When the gas-phase abstraction Ru(CH3)Cp(CO)2 + H → Ru(CH2)Cp(CO)2 + H2 is calculated with PBE0-D3(BJ)//ωB97X-D3(BJ) (remark: the same calculation in ωB97M-V missed its lab check on transition metals' reaction enthalpies), the reaction enthalpy ΔHr (298 K) is -12.6 kJ/mol.

We ran ωB97M-V//ωB97X-D3(BJ) on the gas-phase dissociation MnO2⁻ → MnO + O⁻ (remark: not checked against measurements; unsure, as CCSD(T) disagrees) and found that its ΔE of dissociation at 0 K is 4.93 eV.

When the gas-phase ion-pair dissociation e⁻ + GeOI → GeO⁺ + I⁻ + e⁻ is calculated with r²SCAN-D4//ωB97X-D3(BJ) (remark: not checked against measurements), the thermochemical threshold Eth(0 K) is 8.52 eV.

When the gas-phase dissociative electron attachment e⁻ + InMe2(SiH3) → InMe2⁻ + SiH3 is calculated with r²SCAN-D4//ωB97X-D3(BJ) (remark: not checked against measurements), the thermochemical threshold Eth(0 K) is 1.29 eV.

When layered hexagonal (held flat) ZnO (clamped to the wurtzite phase's (0001) plane at +3% biaxial strain) is calculated with PBEsol (remark: the same calculation in HSE06 missed its lab check), the calculated Eg is 0.97 eV.

When Se on O's site in monoclinic HfO2 [P21/c] (on the 4e site with 3 Hf + 1 O neighbours at a mean 2.19 Å) is calculated with DD-RSH-CAM, the d_min(Se–Hf), q = 0 is 2.45 Å, the Se displacement from the ideal lattice site, charge state 0 is 0.84 Å, the d_min(Se–Hf), q = -2 is 2.43 Å and the Se displacement from the ideal lattice site, charge state -2 is 1.21 Å.

We ran B2GP-PLYP-D3(BJ)//ωB97X-D3(BJ) on the gas-phase dissociative electron attachment e⁻ + MoOCl(NEt2) → MoOCl + NEt2⁻ (remark: not checked against measurements; a ground state's spin is unsure) and found that its thermochemical threshold Eth(0 K) is 2.86 eV.

When the gas-phase dissociation NbOBr2 → NbBr2 + O is calculated with ωB97M-V//ωB97X-D3(BJ) (remark: not checked against measurements), the bond dissociation energy D_0 is 7.24 eV.

We ran HSE06-D3(BJ)//r²SCAN+rVV10 on the reaction O-H* + Ru(EtCp)2 → O-Ru(EtCp)* + EtCpH (Ru(EtCp)2 = bis(ethylcyclopentadienyl)ruthenium) at a full inhibitor layer of ethanol (bound by EtOH + OH* → C2H5O* + H2O; 4.1 per nm²), less one molecule per cell, on non-crystalline TiO₂ with 4.1 surface OH groups per square nanometer (in-plane cell area 1.46 nm²) (remark: not checked against measurements; an unconfirmed saddle; one patch of a glass that a learned potential made) and found that its transition-state energy relative to the separated reactants is 1.65 eV, its surface reaction barrier starting from the adsorbed state is 2.59 eV and its ΔETS, inhibited minus uninhibited surface, each at its best site is 1.32 eV.

We ran r²SCAN+rVV10 on Lu-doped wurtzite AlN with Lu on 33.3% of cation sites ((0001) film, equibiaxial strain +2%, one SQS realization, cell contents Al₃₂Lu₁₆N₄₈) (remark: not checked against measurements) and found that its low-frequency dielectric constant for E ⊥ c, clamped cell is 9.62 and its static dielectric constant along c at fixed strain is 13.47.

We ran RPBE//rev-vdW-DF2 on bond cleavage in TaNCl₃* yielding TaNCl₂* + Cl* on ε-TaN(101̄1) terminated by N atoms (remark: this method puts whole depositions too far uphill) and found that its energy change of the surface reaction, each species adsorbed on its own is -0.69 eV.

We ran CCSD(T)//PBE0-D3(BJ) on the gas-phase reaction ZnCl(dmp) → ZnCl + dmp (dmp: 3-dimethylaminopropyl) (remark: not checked against measurements) and found that its enthalpy of bond dissociation at 298 K is 379.8 kJ/mol.

We ran rev-vdW-DF2//r²SCAN+rVV10 on H2 adsorbed on methyl-terminated amorphous SiO₂ (model SiOCH, 2.8 Si-CH₃ nm⁻² and 1.4 OH nm⁻²) with MoO₂Br₂ chemisorbed via O-H* + MoO₂Br₂ → O-MoO₂Br* + HBr (in-plane cell area 1.45 nm²) (remark: not checked against measurements; one patch of a glass that a learned potential made; the slab may have a lower form) and found that its molecular adsorption energy (negative if bound) is -0.06 eV.

When the reaction CH3CH(CH3)CH3* → CH3C(CH3)CH3* + H* on Ru/Si-terminated CsCl-type RuSi(110) is calculated with RPBE//rev-vdW-DF2 (remark: the reactant is unbound in this method, so this means little), the transition-state energy relative to the adsorbed reactant is 1.66 eV.

We ran rev-vdW-DF2//r²SCAN+rVV10 on the reaction RuO4 → RuO3* + O* at a full inhibitor layer of butanoic acid (bound by nPrCOOH → C4H7O2* + ½ H2; 6.1 per nm²), less one molecule per cell, on bare Cu(111) (1.48 nm² cell) (remark: not checked against measurements; the inhibitors move aside, over an unknown barrier; the top may be a constrained point on the way into the layer) and found that its transition-state energy relative to the separated reactants is -0.35 eV and its ΔETS, inhibited minus uninhibited surface, each at its best site is 1.45 eV.

We ran harmonic transition-state theory on rev-vdW-DF2 on the reaction Rh(acac)* + O* → Rh(CH3C(O)CHC(CH2)O)* + OH* on Rh(111) (acac: acetylacetonate) (remark: this method missed its lab check on barriers; the barrier may be too low, as DFT didn't follow the whole path) and found that its log₁₀(k1/s⁻¹), forward step, per site with θ = 1 for each adsorbed reactant, T = 200 °C is 1.9, its log₁₀(k1/s⁻¹), forward step, per site with θ = 1 for each adsorbed reactant, T = 300 °C is 3.6, its log₁₀(k1/s⁻¹), forward step, per site with θ = 1 for each adsorbed reactant, T = 400 °C is 4.9 and its log10 of the reverse rate coefficient in s⁻¹ per surface site at 300 °C, for unit coverages of the reacting species is 1.8.